At the DFT-HSE06 level, GaAs(100) deposited on ZnSnP2(100), coincidence cell 2 (remark: not checked against measurements) shows a VBO (film − the substrate) of 0.30 eV and a CBO (film − the substrate) of -0.08 eV. When the interface of GaAs with ZnSnP2 is measured, the valence band offset is 0.13 eV (GaAs's edge is the higher) and the conduction band offset is 0.03 eV (in size, staggered gaps).